DFT results

Task: estimate the r2SCAN+rVV10 shifted to the HSE06 gap result for Ag₃Rb₂FrP₂ in No. 166.
Answer: static index of refraction (electronic only) 2.64, clamped-ion dielectric permittivity ε(∞) 6.97, n(589 nm) 3.24, birefringence Δn at long wavelengths 0.089, double refraction for 589 nm light 0.373 and absorption threshold for vertical transitions at α = 1 μm⁻¹ 1.93 eV

Q: What does r2SCAN+rVV10 shifted to the HSE06 gap give for ZnHgK₂Br₆ in No. 146?
A: The static index of refraction (electronic only) is 1.86, the clamped-ion dielectric permittivity ε(∞) is 3.47, the n(589 nm) is 1.94, the birefringence Δn at long wavelengths is 0.179, the double refraction for 589 nm light is 0.216 and the Abbe coefficient is 14.

Task: estimate the r2SCAN shifted to the HSE06 gap result for Sc₂Sm₂BaO₇ in No. 136.
Answer: static index of refraction (electronic only) 2.00, clamped-ion dielectric permittivity ε(∞) 4.02, n(589 nm) 2.04, birefringence Δn at long wavelengths 0.006, double refraction for 589 nm light 0.006 and Abbe coefficient 41

Q: What does r2SCAN shifted to the HSE06 gap give for Ni₄TiHf₂Sb₄ in No. 121?
A: The static index of refraction (electronic only) is 4.22, the clamped-ion dielectric permittivity ε(∞) is 17.8, the n(589 nm) is 4.88, the birefringence Δn at long wavelengths is 0.068, the double refraction for 589 nm light is 0.297 and the absorption threshold for vertical transitions at α = 1 μm⁻¹ is 1.32 eV.